Formula; Space group; Method; Ga-site bond length averaged over the 5 nearest neighbours [Å]
GaSbS3; C2/m, No. 12; PBE+D3(BJ); 2.423
Y3Sc2GaN6; Cm, No. 8; r2SCAN; 2.207